Computed values

DSH predicts that Sb_P (next to 1 B) in Al₂BP₂As [P3m1] (1/18 substitution) has a computed maximum gap around the Fermi energy of 1.648 eV and a computed HOMO-LUMO energy gap ΔEHL of 1.648 eV.

DD-RSH-CAM predicts that neutral Mo_Te in Mo₂S₃Te [Pmc2₁] (24-atom host supercell) has a computed maximum gap around the Fermi energy of 0.890 eV, a computed HOMO-LUMO energy gap ΔEHL of 0.890 eV, a M_tot per cell of 2 Bohr magnetons and a maximum spin magnetic moment on a single atom of 2.357 Bohr magnetons.

GW (G0W0 from r2SCAN) predicts that CdCu₂SiS₂Se₂ [C2] has a computed maximum gap around the Fermi energy of 1.469 eV and a computed HOMO-LUMO energy gap ΔEHL of 1.469 eV.

HSE06 gives Ga_Zn in kesterite-type ZnCu₂GeTe₄ (1/4 substitution) a computed maximum gap around the Fermi energy of 0.344 eV and a computed HOMO-LUMO energy gap ΔEHL of 0.000 eV.

r2SCAN+D3(BJ)-ATM gives Ru_Ge in thortveitite-type Sc₂Ge₂O₇ [C2/m] (1/6 substitution) (remark: doubtful) a computed maximum gap around the Fermi energy of 2.214 eV.

HSE06+D3(BJ) gives In_Hf in Pt₂SnHfSe₈ [P2/m] (1/4 substitution) a computed maximum gap around the Fermi energy of 0.313 eV and a computed HOMO-LUMO energy gap ΔEHL of 0.000 eV.

PBEsol gives neutral Vac_Cd in ZnCdMgS₃ [Cm] (36-atom host supercell) (remark: doubtful: the moment doesn't fit the electron count, so bands are partly filled on this k-mesh) a computed maximum gap around the Fermi energy of 1.948 eV and a computed HOMO-LUMO energy gap ΔEHL of 0.000 eV.

HSE06 gives Sn_Ta in Ta₂NaKO₆ [Amm2] (1/6 substitution) (remark: doubtful: the k-mesh, or the interpolation on it, may be too coarse) a computed maximum gap around the Fermi energy of 3.117 eV, a M_tot per cell of 1 Bohr magnetons and a maximum spin magnetic moment on a single atom of 0.082 Bohr magnetons.